DFT results

| crystal | case | functional | m(H) within the atomic spheres at t = 2.26 fs [μ_B] | m(H) within the atomic spheres at t = 5.26 fs [μ_B] | m(H) within the atomic spheres at t = 9.74 fs [μ_B] | m(H) within the atomic spheres at t = 16.1 fs [μ_B] |
|---|---|---|---|---|---|---|
| H-terminated Si0.5Ge0.5(100)-(2×1) (one H per dimer atom) after addition of 0.8 HCl per nm² | recoil ejection of H from the surface, kick along the outward normal to the H atom, which has 1 H-Ge bond to the surface and lies 0.41 Å below the highest atom, 1.22 nm² cell at 0 K, one trajectory after a recoil of 3.327 eV | r2SCAN molecular dynamics | 0.00 | 0.00 | 0.33 | 0.36 |